First-principles data

- Ge1 Mg2 O6 Ti1 (space group #146), point defect Geᵢ (q = 0), simulation box of 40 atoms: DFT (r2SCAN) maximum change in position of a host atom 0.643 Å
- Pt5 Y1 (space group #191): DFT-LDA E_form -0.67 eV per atom